Calculated properties

We ran r2SCAN+rVV10 on beta-In2Se3 (space group R-3m) and found that its enthalpy of formation is -0.66 eV/atom. In the lab, In2Se3 (α) shows a formation enthalpy of -344 kJ/mol (298.15 K, combustion calorimetry).
When MgZnBe2Se4 (space group No. 82) is calculated with r2SCANh, the enthalpy of formation is -1.06 eV/atom.
We ran r²SCAN on TlMn2Te2 (space group No. 139) and found that its enthalpy of formation is -0.39 eV/atom.
When Pt3Bi2Se2 (space group No. 199) is calculated with r²SCAN, the enthalpy of formation is -0.34 eV/atom.
We ran r²SCAN on Li5O3(O2)4 (space group Imm2) and found that its enthalpy of formation is -0.87 eV/atom.
We ran PBE on RbGd2CuO5 (space group No. 127) and found that its enthalpy of formation is -2.27 eV/atom.
We ran PBEsol on LiSrVO4 (space group I-4) and found that its enthalpy of formation is -2.70 eV/atom.
When Mg2Ni3GaH2 (space group P4/mmm) is calculated with r²SCAN, the enthalpy of formation is -0.23 eV/atom.
When Cr2RuO6 (space group No. 136) is calculated with r2SCAN+U, the enthalpy of formation is -1.83 eV/atom.
We ran rev-vdW-DF2 on SnSbAsTe (space group No. 160) and found that its enthalpy of formation is -0.13 eV/atom.
We ran r²SCAN on KCuV2O6 (space group C2/c) and found that its enthalpy of formation is -2.23 eV/atom.
When FeMoO5 (space group No. 2) is calculated with r2SCAN+U, the enthalpy of formation is -1.52 eV/atom.
When Be2GaF7 (space group No. 4) is calculated with PBE, the enthalpy of formation is -2.97 eV/atom.
We ran r²SCAN on Lu5Os7Ge6 (space group No. 38) and found that its enthalpy of formation is -0.43 eV/atom.
When Zn2AlCr3O8 (space group No. 166) is calculated with r²SCAN, the enthalpy of formation is -2.43 eV/atom.
We ran PBE0 on CsRb2F6 (space group No. 12) and found that its enthalpy of formation is -1.88 eV/atom.
We ran r2SCAN+rVV10 on SrGaCl (space group No. 164) and found that its enthalpy of formation is -1.67 eV/atom.
When LuO(OH) (space group No. 29) is calculated with HSE06, the enthalpy of formation is -2.69 eV/atom.
When ReGa2Ge (space group No. 14) is calculated with PBE, the enthalpy of formation is -0.10 eV/atom.
When K2PbCr2O8 (space group No. 166) is calculated with r²SCAN, the enthalpy of formation is -1.99 eV/atom.
When LiBaAs (space group No. 194) is calculated with r²SCAN, the enthalpy of formation is -1.18 eV/atom.
We ran r2SCAN+rVV10 on BaMn2F8 (space group P-1) and found that its enthalpy of formation is -3.24 eV/atom.
When LuURh2 (space group Fm-3m) is calculated with r²SCAN, the enthalpy of formation is -0.69 eV/atom.
We ran PBE on Ca2Ni6Cu (space group No. 166) and found that its enthalpy of formation is -0.15 eV/atom.